Relaxed structures from a DFT study of V on W's site at the 1/2⟨111⟩ screw dislocation in W (Im-3m)

They can include metastable forms and reference structures, such as a clean host or a free molecule. Learned potentials proposed many of the starting structures, and made any amorphous part.

The defect in the dipole's cell (VW692), relaxed in PBEsol with the first 510 atoms held:
693
Lattice="27.0911 -24.573 1.3645 27.0911 24.573 -1.3645 0 0 8.1959" pbc="T T T"
W 27.739 21.22 -1.048
W 14.846 12.286 -0.56
W 38.057 12.286 -0.622
W 18.725 10.058 -0.394
W 34.188 10.056 -0.444
W 18.725 14.513 -0.394
W 34.188 14.516 -0.444
W 18.73 5.598 -0.292
W 22.596 7.825 -0.271
W 30.321 7.82 -0.297
W 26.46 10.053 -0.285
W 22.595 12.285 -0.315
W 30.324 12.285 -0.341
W 26.46 14.517 -0.285
W 22.596 16.746 -0.27
W 30.321 16.75 -0.297
W 30.312 3.35 -0.165
W 26.457 5.587 -0.202
W 26.457 18.983 -0.201
W 30.312 21.222 -0.164
W 18.73 1.13 -0.056
W 9.648 3.382 -0.082
W 22.593 3.359 -0.137
W 44.512 5.593 -0.102
W 26.447 1.117 -0.048
W 26.448 23.455 -0.047
W 40.648 3.377 0.072
W 9.663 7.834 0.073
W 34.16 -3.37 0.227
W 14.889 -1.138 0.218
W 38.027 -1.144 0.23
W 40.638 7.83 0.151
W 47.11 -3.366 0.29
W 13.558 5.616 0.33
W 13.552 10.061 0.293
W 4.501 -1.111 0.377
W 43.255 -1.134 0.372
W 50.966 -1.122 0.412
W 36.764 5.599 0.416
W 36.767 10.057 0.356
W 36.767 14.515 0.355
W 14.84 -5.6 0.491
W 8.349 1.134 0.536
W 47.103 1.11 0.531
W 17.436 7.83 0.506
W 32.897 7.823 0.546
W 17.432 12.285 0.46
W 32.9 12.285 0.502
W 32.897 16.749 0.546
W 38.052 -10.062 0.614
W 38.046 -5.617 0.577
W 4.494 3.365 0.618
W 21.306 10.056 0.584
W 29.036 10.053 0.603
W 25.172 12.285 0.616
W 21.306 14.514 0.584
W 29.035 14.518 0.603
W 13.577 1.143 0.677
W 36.715 1.137 0.689
W 17.444 3.369 0.681
W 32.885 3.353 0.693
W 21.307 5.595 0.679
W 29.031 5.586 0.688
W 25.172 7.822 0.658
W 25.172 16.748 0.659
W 21.307 18.976 0.68
W 29.031 18.985 0.689
W 10.966 -7.831 0.756
W 41.941 -7.835 0.835
W 10.956 -3.378 0.835
W 25.167 3.355 0.781
W 43.236 3.365 0.773
W 25.166 21.217 0.783
W 21.302 1.125 0.865
W 29.02 1.113 0.852
W 8.365 5.604 0.854
W 43.219 7.826 0.924
W 7.092 -5.594 1.009
W 41.956 -3.383 0.989
W 17.446 -1.116 1.026
W 32.874 -1.131 0.963
W 45.821 -5.601 1.074
W 39.346 1.143 1.141
W 12.257 3.415 1.137
W 39.347 5.603 1.138
W 12.257 7.837 1.137
W 39.348 10.059 1.138
W 32.874 -18.973 1.198
W 49.684 -3.36 1.23
W 7.067 -1.116 1.246
W 36.739 -3.383 1.285
W 45.821 -1.131 1.311
W 16.141 10.059 1.327
W 35.477 12.286 1.317
W 16.141 14.512 1.328
W 36.754 -7.834 1.438
W 13.556 -3.378 1.437
W 3.211 1.126 1.408
W 49.675 1.114 1.422
W 16.149 5.603 1.419
W 35.477 7.826 1.351
W 35.476 16.746 1.351
W 13.547 -12.287 1.528
W 36.758 -12.287 1.467
W 13.547 -7.831 1.515
W 35.459 3.365 1.501
W 20.017 7.828 1.501
W 23.884 10.054 1.53
W 31.611 10.053 1.461
W 20.015 12.285 1.454
W 27.748 12.285 1.518
W 23.884 14.516 1.531
W 31.611 14.518 1.461
W 20.017 16.743 1.502
W 10.935 1.141 1.594
W 41.98 1.137 1.584
W 7.069 3.37 1.591
W 45.81 3.354 1.582
W 23.882 5.591 1.617
W 31.605 5.588 1.551
W 27.747 7.82 1.56
W 27.747 16.75 1.561
W 23.882 18.98 1.618
W 31.605 18.983 1.552
W 40.643 -10.062 1.658
W 40.648 -5.617 1.696
W 16.163 1.133 1.737
W 31.592 1.111 1.744
W 20.019 3.365 1.655
W 27.739 3.351 1.683
W 27.739 21.22 1.684
W 9.673 -5.6 1.781
W 23.876 1.121 1.778
W 27.728 -23.452 1.859
W 44.527 -7.831 1.871
W 35.441 -1.134 1.903
W 10.956 5.617 1.943
W 41.931 5.599 1.859
W 41.928 10.058 1.919
W 23.865 -21.221 1.955
W 44.535 -3.37 2.048
W 40.669 -1.142 2.046
W 5.793 -3.355 2.058
W 16.145 -3.365 2.138
W 9.624 -1.138 2.056
W 38.057 7.83 2.124
W 38.057 12.286 2.11
W 35.455 -5.603 2.22
W 1.929 -1.114 2.218
W 48.393 -1.127 2.232
W 38.048 3.378 2.202
W 14.85 7.834 2.201
W 14.846 12.286 2.172
W 35.463 -14.513 2.311
W 5.783 1.13 2.329
W 52.247 1.117 2.321
W 18.725 10.058 2.338
W 34.188 10.056 2.288
W 18.725 14.513 2.338
W 34.188 14.516 2.288
W 44.537 1.116 2.394
W 14.865 3.382 2.354
W 48.383 3.351 2.439
W 18.73 5.598 2.44
W 34.182 5.592 2.377
W 30.321 7.82 2.435
W 26.46 10.053 2.447
W 22.595 12.285 2.417
W 30.324 12.285 2.391
W 26.46 14.517 2.447
W 30.321 16.75 2.435
W 39.348 -12.287 2.501
W 12.256 -10.059 2.502
W 39.347 -7.838 2.502
W 12.257 -5.603 2.502
W 39.347 -3.416 2.502
W 12.258 -1.144 2.499
W 26.457 5.587 2.53
W 22.596 7.825 2.461
W 22.596 16.746 2.462
W 26.457 18.983 2.531
W 34.158 1.115 2.613
W 9.648 3.382 2.65
W 22.593 3.359 2.595
W 30.312 3.35 2.567
W 44.512 5.593 2.63
W 30.312 21.222 2.568
W 18.73 1.13 2.676
W 26.447 1.117 2.684
W 26.448 23.455 2.685
W 43.239 -5.604 2.786
W 40.648 3.377 2.804
W 9.663 7.834 2.805
W 26.437 -21.217 2.856
W 8.368 -3.366 2.867
W 40.638 7.83 2.883
W 34.16 -3.37 2.959
W 47.11 -3.366 3.022
W 14.889 -1.138 2.95
W 38.027 -1.144 2.962
W 13.552 10.061 3.025
W 34.168 -16.743 3.132
W 4.501 -1.111 3.109
W 43.255 -1.134 3.104
W 50.966 -1.122 3.144
W 13.558 5.616 3.062
W 36.764 5.599 3.148
W 36.767 10.057 3.088
W 36.767 14.515 3.087
W 14.84 -5.6 3.223
W 17.436 7.83 3.238
W 17.432 12.285 3.192
W 32.9 12.285 3.234
W 38.052 -14.512 3.345
W 38.052 -10.062 3.346
W 38.046 -5.617 3.309
W 8.349 1.134 3.268
W 47.103 1.11 3.263
W 32.897 7.823 3.278
W 21.306 10.056 3.316
W 29.036 10.053 3.335
W 25.172 12.285 3.348
W 21.306 14.514 3.316
W 29.035 14.518 3.335
W 32.897 16.749 3.278
W 13.577 1.143 3.409
W 36.715 1.138 3.421
W 4.494 3.365 3.35
W 17.444 3.369 3.413
W 32.885 3.353 3.425
W 21.307 5.595 3.411
W 29.031 5.586 3.42
W 25.172 7.822 3.39
W 25.172 16.748 3.391
W 21.307 18.976 3.412
W 29.031 18.985 3.421
W 10.966 -7.831 3.488
W 25.167 3.355 3.513
W 43.236 3.365 3.505
W 25.166 21.217 3.515
W 41.941 -7.835 3.567
W 10.956 -3.378 3.567
W 21.302 1.125 3.597
W 29.02 1.113 3.584
W 8.365 5.604 3.586
W 7.092 -5.594 3.741
W 41.956 -3.383 3.721
W 32.874 -1.131 3.695
W 43.219 7.826 3.656
W 29.011 -21.213 3.774
W 45.821 -5.601 3.806
W 17.446 -1.116 3.758
W 32.874 -18.973 3.93
W 39.346 1.143 3.873
W 12.257 3.415 3.869
W 39.347 5.603 3.87
W 12.257 7.837 3.869
W 39.348 10.059 3.87
W 36.739 -3.383 4.017
W 49.684 -3.36 3.962
W 7.067 -1.116 3.978
W 45.821 -1.131 4.042
W 35.477 12.286 4.049
W 3.211 1.126 4.14
W 35.477 7.826 4.083
W 16.141 10.059 4.059
W 16.141 14.512 4.06
W 35.476 16.746 4.083
W 36.758 -12.287 4.199
W 13.547 -7.831 4.247
W 36.754 -7.834 4.17
W 13.556 -3.378 4.169
W 49.675 1.114 4.154
W 35.459 3.365 4.233
W 16.149 5.603 4.151
W 20.017 7.828 4.233
W 31.611 10.053 4.193
W 20.015 12.285 4.186
W 31.611 14.518 4.193
W 20.017 16.743 4.234
W 13.547 -12.287 4.26
W 10.935 1.141 4.326
W 41.98 1.137 4.316
W 7.069 3.37 4.323
W 45.811 3.354 4.314
W 23.882 5.591 4.349
W 31.605 5.588 4.283
W 27.747 7.82 4.292
W 23.884 10.054 4.262
W 27.748 12.285 4.25
W 23.884 14.516 4.263
W 27.747 16.75 4.293
W 31.605 18.983 4.283
W 40.643 -10.062 4.39
W 40.648 -5.617 4.428
W 20.019 3.365 4.387
W 27.739 3.351 4.415
W 23.882 18.98 4.35
W 27.739 21.22 4.416
W 9.673 -5.6 4.513
W 16.163 1.133 4.469
W 23.876 1.121 4.51
W 31.592 1.111 4.475
W 27.728 -23.452 4.591
W 44.527 -7.831 4.603
W 35.441 -1.134 4.635
W 41.931 5.599 4.591
W 23.865 -21.221 4.687
W 10.956 5.617 4.675
W 41.928 10.058 4.651
W 5.793 -3.355 4.79
W 44.535 -3.37 4.78
W 9.624 -1.138 4.788
W 40.669 -1.142 4.778
W 38.057 12.286 4.842
W 16.145 -3.365 4.87
W 38.048 3.378 4.934
W 14.85 7.834 4.933
W 38.057 7.83 4.856
W 14.846 12.286 4.904
W 35.463 -14.513 5.043
W 35.455 -5.603 4.952
W 1.929 -1.114 4.95
W 48.393 -1.127 4.964
W 34.188 10.056 5.02
W 34.188 14.516 5.02
W 5.783 1.13 5.061
W 44.537 1.116 5.126
W 52.247 1.117 5.053
W 14.865 3.382 5.086
W 34.182 5.592 5.109
W 18.725 10.058 5.07
W 22.595 12.285 5.149
W 30.324 12.285 5.123
W 18.725 14.513 5.07
W 39.348 -12.287 5.233
W 12.256 -10.059 5.234
W 39.347 -7.838 5.234
W 12.257 -5.603 5.234
W 39.347 -3.416 5.234
W 12.258 -1.144 5.231
W 48.383 3.351 5.171
W 18.73 5.598 5.172
W 22.596 7.825 5.193
W 30.321 7.82 5.167
W 26.46 10.053 5.179
W 26.46 14.517 5.179
W 22.596 16.746 5.194
W 30.321 16.75 5.167
W 34.158 1.115 5.345
W 22.593 3.359 5.327
W 30.312 3.35 5.299
W 26.457 5.587 5.262
W 26.457 18.983 5.263
W 30.312 21.222 5.3
W 18.73 1.13 5.408
W 26.447 1.117 5.416
W 9.648 3.382 5.382
W 44.512 5.593 5.362
W 26.448 23.455 5.417
W 43.239 -5.604 5.518
W 40.648 3.377 5.536
W 9.663 7.834 5.537
W 26.437 -21.217 5.588
W 8.368 -3.366 5.599
W 40.638 7.83 5.615
W 34.16 -3.37 5.691
W 14.889 -1.138 5.682
W 38.027 -1.144 5.694
W 47.11 -3.366 5.754
W 4.501 -1.111 5.841
W 43.255 -1.134 5.836
W 13.558 5.616 5.794
W 13.552 10.061 5.757
W 36.767 10.057 5.819
W 36.767 14.515 5.819
W 34.168 -16.743 5.864
W 50.966 -1.122 5.876
W 36.764 5.599 5.88
W 17.432 12.285 5.924
W 14.84 -5.6 5.955
W 38.046 -5.617 6.041
W 8.349 1.134 6
W 47.103 1.11 5.995
W 17.436 7.83 5.97
W 32.897 7.823 6.01
W 21.306 10.056 6.048
W 32.9 12.285 5.966
W 21.306 14.514 6.048
W 32.897 16.749 6.01
W 38.052 -14.512 6.077
W 38.052 -10.062 6.078
W 13.577 1.143 6.141
W 4.494 3.365 6.082
W 17.444 3.369 6.145
W 21.307 5.595 6.143
W 25.172 7.822 6.122
W 29.036 10.053 6.067
W 25.172 12.285 6.08
W 29.035 14.518 6.067
W 25.172 16.748 6.123
W 21.307 18.976 6.144
W 10.966 -7.831 6.22
W 36.715 1.138 6.153
W 25.167 3.355 6.245
W 32.885 3.353 6.157
W 43.236 3.365 6.237
W 29.031 5.586 6.152
W 29.031 18.985 6.153
W 25.166 21.217 6.247
W 41.941 -7.835 6.299
W 10.956 -3.378 6.299
W 21.302 1.125 6.329
W 29.02 1.113 6.316
W 8.365 5.604 6.318
W 32.874 -1.131 6.427
W 43.219 7.826 6.388
W 29.011 -21.213 6.506
W 7.092 -5.594 6.473
W 45.821 -5.601 6.538
W 41.956 -3.383 6.453
W 17.446 -1.116 6.49
W 39.346 1.143 6.604
W 12.257 3.415 6.601
W 39.347 5.603 6.602
W 12.257 7.837 6.601
W 39.348 10.059 6.602
W 32.874 -18.973 6.662
W 36.739 -3.383 6.749
W 49.684 -3.36 6.693
W 7.067 -1.116 6.71
W 45.821 -1.131 6.774
W 35.477 7.826 6.815
W 16.141 10.059 6.791
W 35.477 12.286 6.781
W 16.141 14.512 6.792
W 35.476 16.746 6.815
W 36.758 -12.287 6.931
W 36.754 -7.834 6.902
W 13.556 -3.378 6.901
W 3.211 1.126 6.872
W 49.675 1.114 6.886
W 16.149 5.603 6.883
W 31.611 10.053 6.925
W 20.015 12.285 6.918
W 31.611 14.518 6.926
W 13.547 -12.287 6.992
W 13.547 -7.831 6.979
W 41.98 1.137 7.048
W 35.459 3.365 6.965
W 45.81 3.354 7.046
W 31.605 5.588 7.015
W 20.017 7.828 6.965
W 27.747 7.82 7.024
W 23.884 10.054 6.994
W 27.748 12.285 6.982
W 23.884 14.516 6.995
W 20.017 16.743 6.966
W 27.747 16.75 7.025
W 31.605 18.983 7.016
W 40.643 -10.062 7.122
W 10.935 1.141 7.058
W 7.069 3.37 7.055
W 20.019 3.365 7.119
W 27.739 3.351 7.147
W 23.882 5.591 7.081
W 23.882 18.98 7.082
W 9.673 -5.6 7.245
W 40.648 -5.617 7.16
W 16.163 1.133 7.201
W 23.876 1.121 7.242
W 31.592 1.111 7.208
W 27.728 -23.452 7.323
W 44.527 -7.831 7.335
W 41.931 5.599 7.323
W 23.865 -21.221 7.419
W 35.441 -1.134 7.367
W 10.956 5.617 7.407
W 41.928 10.058 7.383
W 5.793 -3.355 7.522
W 44.535 -3.37 7.512
W 9.624 -1.138 7.52
W 40.669 -1.142 7.51
W 16.145 -3.365 7.602
W 38.057 7.83 7.588
W 35.455 -5.603 7.684
W 1.929 -1.114 7.682
W 48.393 -1.127 7.696
W 38.048 3.378 7.666
W 14.85 7.834 7.665
W 35.463 -14.513 7.775
W 5.783 1.13 7.793
W 52.247 1.117 7.785
W 14.865 3.382 7.819
W 34.182 5.592 7.841
W 44.537 1.116 7.858
W 48.383 3.351 7.903
W 39.348 -12.287 7.966
W 12.256 -10.059 7.966
W 39.347 -7.838 7.966
W 12.257 -5.603 7.966
W 39.347 -3.416 7.966
W 12.258 -1.144 7.963
W 34.158 1.115 8.077
W 43.239 -5.604 8.25
W 26.437 -21.217 8.32
W 8.368 -3.366 8.331
W 34.168 -16.743 8.596
W 38.052 -14.512 8.809
W 29.011 -21.213 9.238
W 18.72 -3.355 0.214
W 47.091 5.59 0.723
W 29.009 -3.362 1.044
W 25.157 -1.12 0.955
W 25.147 -18.982 1.108
W 25.147 -5.596 1.109
W 21.294 -3.354 1.072
W 21.284 -16.749 1.204
W 29.007 -16.744 1.177
W 25.144 -14.511 1.192
W 21.286 -12.283 1.248
W 29.003 -12.282 1.222
V 25.142 -10.055 1.192
W 21.289 -7.825 1.204
W 29.002 -7.829 1.178
W 32.872 -5.6 1.199
W 32.877 -14.513 1.301
W 32.876 -10.059 1.301
W 17.423 -5.593 1.262
W 17.417 -14.516 1.351
W 17.419 -10.057 1.35
W 20.012 -1.112 1.896
W 27.728 -1.123 1.861
W 27.721 -18.979 2.021
W 27.719 -5.596 2.023
W 23.866 -3.356 1.955
W 31.584 -3.366 1.984
W 23.858 -16.748 2.078
W 31.586 -16.743 2.137
W 27.717 -14.513 2.109
W 23.865 -12.269 2.115
W 27.699 -10.055 2.102
W 23.868 -7.84 2.073
W 31.583 -7.83 2.137
W 20.002 -5.591 2.087
W 19.995 -14.516 2.177
W 31.586 -12.285 2.184
W 19.998 -10.054 2.178
W 16.128 -12.286 2.322
W 35.463 -10.06 2.312
W 16.129 -7.827 2.288
W 22.585 -1.115 2.787
W 30.302 -1.127 2.774
W 22.578 -5.595 2.948
W 18.72 -3.355 2.946
W 26.437 -3.358 2.858
W 22.573 -18.985 2.95
W 30.296 -18.976 2.959
W 26.432 -16.747 2.98
W 22.572 -14.511 3.033
W 26.426 -12.277 3.019
W 22.578 -10.054 3.032
W 26.426 -7.833 2.976
W 30.295 -5.598 2.96
W 18.708 -16.749 3.093
W 30.296 -14.513 3.055
W 18.706 -12.285 3.137
W 30.289 -10.057 3.052
W 18.709 -7.824 3.093
W 34.167 -7.831 3.133
W 34.171 -12.286 3.179
W 14.838 -10.058 3.283
W 47.091 5.59 3.455
W 25.157 -1.12 3.687
W 25.147 -18.983 3.84
W 25.147 -5.593 3.84
W 21.294 -3.354 3.803
W 29.01 -3.361 3.777
W 21.284 -16.749 3.935
W 29.007 -16.745 3.91
W 25.144 -14.514 3.923
W 25.143 -10.055 3.911
W 21.286 -7.824 3.936
W 29.004 -7.827 3.909
W 32.872 -5.6 3.931
W 32.878 -14.513 4.033
W 21.283 -12.284 3.979
W 29.005 -12.284 3.954
W 32.876 -10.059 4.032
W 17.423 -5.593 3.994
W 17.417 -14.516 4.083
W 17.418 -10.056 4.083
W 20.013 -1.112 4.628
W 27.728 -1.123 4.593
W 23.865 -3.355 4.687
W 31.584 -3.366 4.716
W 27.721 -18.98 4.753
W 23.858 -16.748 4.809
W 27.718 -14.514 4.841
W 27.715 -10.055 4.838
W 23.859 -7.826 4.809
W 20.001 -5.59 4.819
W 27.72 -5.595 4.755
W 31.586 -16.743 4.869
W 19.995 -14.517 4.909
W 23.857 -12.283 4.851
W 31.587 -12.285 4.916
W 19.996 -10.054 4.911
W 31.584 -7.83 4.869
W 35.463 -10.06 5.043
W 16.129 -7.827 5.02
W 16.128 -12.286 5.054
W 22.585 -1.115 5.519
W 30.302 -1.127 5.506
W 26.437 -3.359 5.59
W 22.573 -18.985 5.682
W 30.296 -18.976 5.692
W 26.432 -16.746 5.713
W 26.43 -7.827 5.714
W 22.575 -5.59 5.681
W 30.294 -5.598 5.693
W 18.72 -3.355 5.678
W 18.708 -16.749 5.825
W 22.57 -14.516 5.766
W 30.295 -14.513 5.787
W 26.429 -12.283 5.756
W 22.573 -10.054 5.769
W 30.294 -10.057 5.785
W 18.709 -7.824 5.826
W 18.707 -12.285 5.87
W 34.171 -12.286 5.911
W 34.167 -7.831 5.865
W 14.838 -10.058 6.016
W 47.091 5.59 6.187
W 25.157 -1.119 6.419
W 21.293 -3.353 6.535
W 29.01 -3.362 6.509
W 25.147 -18.983 6.572
W 29.007 -16.744 6.642
W 29.005 -7.828 6.642
W 25.146 -5.592 6.573
W 21.284 -16.75 6.667
W 25.143 -14.514 6.656
W 21.284 -12.285 6.712
W 29.006 -12.284 6.687
W 25.143 -10.055 6.668
W 21.287 -7.823 6.668
W 17.423 -5.593 6.726
W 32.872 -5.6 6.663
W 17.417 -14.516 6.815
W 32.878 -14.513 6.765
W 17.419 -10.056 6.815
W 32.877 -10.059 6.764
W 27.728 -1.123 7.325
W 23.865 -3.355 7.419
W 31.584 -3.366 7.448
W 20.013 -1.112 7.36
W 27.721 -18.979 7.485
W 23.858 -16.749 7.542
W 23.862 -7.831 7.547
W 27.718 -5.599 7.488
W 31.586 -16.743 7.601
W 19.995 -14.517 7.641
W 27.715 -14.509 7.575
W 23.86 -12.277 7.589
W 31.587 -12.285 7.649
W 20.002 -10.054 7.644
W 27.709 -10.055 7.576
W 31.584 -7.829 7.602
W 20.001 -5.59 7.551
W 16.128 -12.286 7.786
W 35.463 -10.06 7.776
W 16.129 -7.827 7.752
W 30.302 -1.127 8.238
W 26.437 -3.359 8.322
W 22.585 -1.115 8.251
W 22.573 -18.985 8.415
W 30.296 -18.976 8.424
W 26.432 -16.745 8.444
W 22.576 -5.591 8.414
W 30.294 -5.598 8.424
W 22.571 -14.515 8.499
W 30.295 -14.513 8.519
W 26.421 -12.268 8.493
W 22.59 -10.054 8.505
W 30.293 -10.057 8.518
W 26.422 -7.84 8.451
W 18.708 -16.749 8.557
W 18.708 -12.285 8.601
W 34.171 -12.286 8.643
W 18.711 -7.825 8.557
W 34.167 -7.831 8.598
W 14.838 -10.058 8.747
